Calculated properties

Within GGA-PBEsol, alpha-Rh<sub>2</sub>O<sub>3</sub> is found to have a formation energy of -0.74 eV/atom. Measurements on Rh2O3 (phase not stated) find a formation enthalpy of -91.5 kcal/mol (298 K).
Ag2NiF6 in P21/c was studied in r²SCAN, where its formation energy equals -1.61 eV/atom.